First-principles data

Formula & Method & Remark & Result \\
\hline
cubic Pd$_3$Sn (110) on an orthorhombic Ca$_3$SiO (100) substrate & r²SCAN+rVV10 & this method failed a lab check: work of separation & interfacial work of separation 2.49 J/m² \\
cubic gallium phosphide (110) on a tetragonal bismuth oxytelluride (101) substrate & r²SCAN+rVV10 & - & interfacial work of separation 0.462 J/m²; smallest cross-interface atomic separation 1.87 Å; dipole-induced potential shift at the interface 1.14 eV \\
orthorhombic Nb$_3$B$_4$ (001) on a fluorite-type PtIn$_2$ (111) substrate & r²SCAN+rVV10 & - & interfacial work of separation 2.64 J/m²; smallest cross-interface atomic separation 2.39 Å; contact potential difference Φ(Nb$_3$B$_4$) − Φ(PtIn$_2$) -0.329 eV \\
cubic ScPt$_3$ (110) on a bcc tungsten (110) substrate & r²SCAN+rVV10 & - & interfacial work of separation 5.26 J/m²; smallest cross-interface atomic separation 2.55 Å; contact potential difference Φ(ScPt$_3$) − Φ(W) -0.0185 eV \\
AgMg (110) on top of dimolybdenum carbide (101) (ζ-Fe2N type) & r²SCAN+rVV10 & - & interfacial work of separation 2.51 J/m²; W$_{ad}$ (capped at 2γ_metal) 2.18 J/m²; Young's contact angle 0 degrees; interfacial spacing d 2.02 Å \\
Fm-3m InTe(110) on Fd-3m ScNi2(110), fit 4 & r²SCAN+rVV10 & - & interfacial work of separation 2.47 J/m²; smallest cross-interface atomic separation 2.49 Å; contact potential difference Φ(InTe) − Φ(ScNi$_2$) -0.00780 eV \\
Fm-3m Cu(111) on Fm-3m LaH2(111) & r²SCAN+rVV10 & - & interfacial work of separation 2.07 J/m²; smallest cross-interface atomic separation 1.74 Å; contact potential difference Φ(Cu) − Φ(LaH$_2$) 2.17 eV \\
copper (111) on top of tin monoxide (001) (litharge type) & r²SCAN+rVV10 & this method failed a lab check: a work of adhesion's change between two substrates & interfacial work of separation 1.35 J/m²; W$_{ad}$ (capped at 2γ_metal) 1.35 J/m²; Young's contact angle 106 degrees \\
tetragonal Zr$_9$S$_2$ (110) on a cubic ZrRh$_3$ (110) substrate & r²SCAN+rVV10 & - & interfacial work of separation 5.38 J/m²; smallest cross-interface atomic separation 2.47 Å; contact potential difference Φ(Zr$_9$S$_2$) − Φ(ZrRh$_3$) -0.944 eV \\
silicon carbide (110) [F-43m] on a cubic yttrium oxide (110) substrate & r²SCAN+rVV10 & - & interfacial work of separation 1.85 J/m²; smallest cross-interface atomic separation 1.68 Å; dipole-induced potential shift at the interface 3.08 eV \\
hexagonal tantalum diboride (10-12) on a gallium selenide (0001) [P6$_3$/mmc] substrate & r²SCAN+rVV10 & this method failed a lab check: work of separation & interfacial work of separation 0.983 J/m² \\
cubic LaNi$_2$ (111) on a hexagonal titanium (0001) substrate & r²SCAN+rVV10 & - & interfacial work of separation 3.04 J/m²; smallest cross-interface atomic separation 2.63 Å; contact potential difference Φ(LaNi$_2$) − Φ(Ti) -1.28 eV \\